Calculated properties

fluorine-terminated silicon (100) in the 2×1 reconstruction (one F at each end of every dimer), recoil ejection of SiF from the surface, kick 25° from the outward normal at a random open azimuth to the group SiF as a whole, which has 3 Si-Si bonds to the surface and whose Si lies 1.51 Å below the highest atom, 1.18 nm² cell at 0 K / r2SCAN molecular dynamics (remark: this method missed its lab check on differences between elements' cohesive energies; the threshold for a recoil of one of its atoms alone could be quite different) / minimum recoil energy for ejection: 8.62 eV / E<sub>th</sub>(recoil)/E<sub>removal</sub>(frozen atoms): 1.38